{"formula": "Zr3Pt4Sb4", "sg": "I-42m", "case": "point defect V_Pt (q = 0), 33-atom cell, from the pure elements", "xc": "r²SCAN+D3(BJ)", "formation energy [eV]": 2.42}
{"formula": "Al8P5Sb3", "sg": "Amm2", "case": "S substituting for P (site 1 of 4), 1 in 20", "xc": "r²SCAN+SOC", "remark": "doubtful: it includes the strain energy of another functional's geometry", "energy of substitution [eV]": 0.42}
{"formula": "NbSe5", "sg": "Cmcm", "xc": "rVV10", "cell volume per atom [Å³/atom]": 25.8}
{"formula": "TaWRu6", "sg": "P4/mmm", "case": "neutral Ta vacancy, 32-atom cell", "xc": "HSE12", "DOS within ~0.4 eV of E_F [states/eV per atom]": 0.807}